First-principles data

silicon doped with 10^18.7 boron atoms/cm³ and 10^19.5 tin atoms/cm³ at a growth temperature of 1200 °C was studied in VASP (PBEsol), where its log10 of the holes per cm³ equals 18.70, its log10 of the compensating charge per cm³ equals 13.04, its log10 of the solubility per cm³ equals 20.23 and its supersaturation equals -0.299 eV.
4H-SiC:Al,N ([Al] = 10^20.55 cm⁻³, [N] = 10^19.7 cm⁻³, growth temperature 1900 °C, anion share 1) was studied in VASP (PBEsol with hybrid band edges), where its log10 of the holes per cm³ equals 17.63, its log10 of the compensating charge per cm³ equals 19.27 and its supersaturation equals 0.366 eV.
Within VASP (PBEsol with hybrid band edges), ZnTe, doped with 10^20.1 cm⁻³ As, grown at 1000 °C with anion share 0.1 is found to have a log10 of the holes per cm³ of 19.86, an acceptor level of 0.0495 eV, a log10 of the compensating charge per cm³ of 19.7 and a supersaturation of 0.175 eV.
Within VASP (PBEsol with hybrid band edges), CuI grown at 190 °C (anion share 1) with Li at a doping level of 10^16.5 cm⁻³ is found to have a log10 of the holes per cm³ of 18.99, an acceptor level of 0.150 eV, a log10 of the compensating charge per cm³ of 15.93, a log10 of the solubility per cm³ of 21.14 and a supersaturation of -0.427 eV.
MoTe2 grown at 800 °C (anion share 0.7) with Nb at a doping level of 10^20.51 cm⁻³ was studied in our DFT code (r2SCAN), where its log10 of the holes per cm³ equals 20.51, its acceptor level equals 0.0649 eV, its log10 of the solubility per cm³ equals 20.93 and its supersaturation equals -0.193 eV.
Within our DFT code (r2SCAN), WSe2 grown at 650 °C (anion share 0.6) with Ta at a doping level of 10^20.6 cm⁻³ is found to have a log10 of the holes per cm³ of 20.60, an acceptor level of 0.0911 eV, a log10 of the solubility per cm³ of 20.64 and a supersaturation of -0.0210 eV.
WS2, doped with 10^20.55 cm⁻³ Nb, grown at 1100 °C with anion share 0.88 was studied in our DFT code (r2SCAN), where its log10 of the holes per cm³ equals 20.55 and its supersaturation equals -0.248 eV.
Within VASP (PBEsol), CuGaO2 doped to 10^17.5 cm⁻³ with magnesium and prepared at a growth temperature of 890 °C, a copper share of 1 and an anion share of 1 is found to have a log10 of the holes per cm³ of 20.47.
Within VASP (PBEsol with hybrid band edges), SnSe, doped with 10^19.58 cm⁻³ Na, grown at 520 °C with anion share 1 is found to have a log10 of the holes per cm³ of 19.60, a log10 of the compensating charge per cm³ of 14.89 and a supersaturation of -0.187 eV.
Within our DFT code (r2SCAN), ZnTe with 10% CdTe, doped with 10^19 cm⁻³ P, grown at 750 °C with anion share 0.15 and 10^0 bar of hydrogen, annealed at 400 °C is found to have a log10 of the holes per cm³ of 19.00, an acceptor level of 0.0452 eV, a log10 of the compensating charge per cm³ of 13.11 and a supersaturation of -0.502 eV.
a crystal of SnS with sodium doping of 10^19.9 per cm³, thermally annealed at 275 °C following 700 °C growth at anion share 1 under hydrogen at 10^−2.5 bar was studied in VASP (PBEsol) (remark: hydrogen from H2 or its compound with the anion, whichever gives it the lower chemical potential), where its log10 of the holes per cm³ equals 20.23, its acceptor level equals 0.00140 eV, its log10 of the compensating charge per cm³ equals 14.84 and its supersaturation equals -0.337 eV.
Within HSE (33% exact exchange) defect energies in mass action, ZnTe:As (10% CdTe, [As] = 10^16.6 cm⁻³, growth temperature 500 °C, anion share 0.5) is found to have a log10 of the holes per cm³ of 16.58 and a supersaturation of -0.368 eV.
Si, doped with 10^18.7 cm⁻³ Ga, grown at 750 °C with 10^−1 bar of hydrogen, annealed at 300 °C was studied in VASP (PBEsol with hybrid band edges), where its log10 of the holes per cm³ equals 18.57, its acceptor level equals 0.0431 eV and its supersaturation equals -0.149 eV.
Within HSE06 defect energies in mass action, GaSe grown at 800 °C (anion share 1) with Cd at a doping level of 10^17.55 cm⁻³ is found to have a log10 of the holes per cm³ of 16.12 and a log10 of the compensating charge per cm³ of 14.85.
GaAs, doped with 10^17.8 cm⁻³ Zn, grown at 850 °C with anion share 1 was studied in our DFT code (r2SCAN), where its log10 of the holes per cm³ equals 17.72 and its supersaturation equals -1.07 eV.
Within VASP (PBEsol), GaAs:Mg,O ([Mg] = 10^19 cm⁻³, [O] = 10^17.5 cm⁻³) grown at 875 °C with anion share 0.5 is found to have a log10 of the holes per cm³ of 18.99, a log10 of the compensating charge per cm³ of 14.93 and a supersaturation of 0.973 eV.
Within HSE06 defect energies in mass action, a 4H-SiC crystal grown in hydrogen (10^−1 bar, 2000 °C, anion share 1) with Al incorporated at 10^20.2 cm⁻³ and then heat-treated at 1200 °C (remark: hydrogen from H2 or its compound with the anion, whichever gives it the lower chemical potential) is found to have a log10 of the holes per cm³ of 19.21, a log10 of the compensating charge per cm³ of 17.4 and a supersaturation of 0.103 eV.
GaP grown at 600 °C (anion share 0.6) with Zn at a doping level of 10^19.7 cm⁻³ was studied in VASP (PBEsol with hybrid band edges), where its log10 of the holes per cm³ equals 18.49, its log10 of the compensating charge per cm³ equals 19.2 and its supersaturation equals 0.160 eV.
BP grown at 1100 °C (anion share 0) with Be at a doping level of 10^17.4 cm⁻³ was studied in VASP (PBEsol), where its log10 of the holes per cm³ equals 17.31, its acceptor level equals 0.0710 eV, its log10 of the solubility per cm³ equals 19.59 and its supersaturation equals -0.747 eV.
Si:B (N_B = 10^20.16 cm⁻³, T_growth = 900 °C) was studied in our DFT code (r2SCAN), where its log10 of the holes per cm³ equals 20.16, its acceptor level equals 0.0274 eV, its log10 of the solubility per cm³ equals 19.62 and its supersaturation equals 0.236 eV.
Si:B (N_B = 10^18.5 cm⁻³, T_growth = 1200 °C) was studied in VASP (PBEsol with hybrid band edges), where its log10 of the holes per cm³ equals 18.50, its log10 of the solubility per cm³ equals 19.95 and its supersaturation equals -0.595 eV.
Within our DFT code (r2SCAN), c-BN:Be ([Be] = 10^19.5 cm⁻³, growth temperature 1500 °C, anion share 1) is found to have a log10 of the holes per cm³ of 18.99, an acceptor level of 0.174 eV, a log10 of the solubility per cm³ of 19.46 and a supersaturation of 0.0252 eV.
GaP with 10% GaAs, doped with 10^19.1 cm⁻³ Be, grown at 1000 °C with anion share 0.45 was studied in our DFT code (r2SCAN), where its log10 of the holes per cm³ equals 19.10 and its supersaturation equals -0.655 eV.
Within VASP (PBEsol with hybrid band edges), tantalum-doped MoS2 containing 10 mol% WS2, with a dopant concentration of 10^20.6 cm⁻³, after growth in 10^−2 bar of hydrogen at 1100 °C and anion share 0.7 followed by annealing at 500 °C (remark: hydrogen from H2 or its compound with the anion, whichever gives it the lower chemical potential) is found to have a log10 of the holes per cm³ of 20.60, a log10 of the solubility per cm³ of 20.59 and a supersaturation of 0.00535 eV.
Within HSE (25% exact exchange, 33% in cubic BN) defect energies in mass action, as-grown diamond (C) with 10^20.38 cm⁻³ B doping (growth temperature 1700 °C) is found to have a log10 of the holes per cm³ of 19.82 and a supersaturation of 0.520 eV.
BP grown at 1100 °C (anion share 0.5) with Be at a doping level of 10^19 cm⁻³ was studied in VASP (PBEsol), where its log10 of the holes per cm³ equals 18.87, its acceptor level equals 0.0710 eV, its log10 of the compensating charge per cm³ equals 13.06 and its supersaturation equals -0.233 eV.
Within VASP (PBEsol), CuInS2 doped to 10^16 cm⁻³ with zinc, grown at 950 °C in 10^−2 bar of hydrogen with anion and copper shares of 1 and 1 respectively, and subsequently annealed at 400 °C (remark: hydrogen from H2 or its compound with the anion, whichever gives it the lower chemical potential) is found to have a log10 of the holes per cm³ of 20.70, a log10 of the compensating charge per cm³ of 18.42, a log10 of the solubility per cm³ of 21.29 and a supersaturation of -1.32 eV.
MgTe, doped with 10^19.4 cm⁻³ Na, grown at 300 °C with anion share 0.31 and 10^0 bar of hydrogen was studied in VASP (PBEsol with hybrid band edges) (remark: an upper limit), where its log10 of the holes per cm³ equals 0.0000.
WS2:Nb (5% MoS2, [Nb] = 10^20.46 cm⁻³, growth temperature 900 °C, anion share 0.7) was studied in VASP (PBEsol), where its log10 of the holes per cm³ equals 20.46 and its supersaturation equals -0.195 eV.
Within VASP (PBEsol with hybrid band edges), GaAs, doped with 10^18 cm⁻³ Be, grown at 1000 °C with anion share 0.5 and 10^−3.5 bar of hydrogen, annealed at 350 °C is found to have a log10 of the holes per cm³ of 17.96, an acceptor level of 0.0202 eV, a log10 of the compensating charge per cm³ of 15.43 and a supersaturation of -1.18 eV.
Within our DFT code (r2SCAN), CdTe grown at 1000 °C (anion share 1) with Li at a doping level of 10^20.6 cm⁻³ is found to have a log10 of the holes per cm³ of 20.26, an acceptor level of 0.0498 eV, a log10 of the solubility per cm³ of 21.40 and a supersaturation of -0.143 eV.
MgSe grown at 680 °C (anion share 1) with Li at a doping level of 10^17.65 cm⁻³ was studied in VASP (PBEsol), where its log10 of the holes per cm³ equals 13.53, its log10 of the solubility per cm³ equals 20.74 and its supersaturation equals -0.390 eV.